Within PBEsol, Y2Si3Al3 (Pmmm) is found to have a ΔEf of -0.40 eV atom⁻¹.
CsTlI2 (R3m) was studied in r2SCAN (remark: doubtful: two programs disagree under PBEsol), where its reciprocal of the direction-averaged inverse hole effective mass equals 2.042 m_0.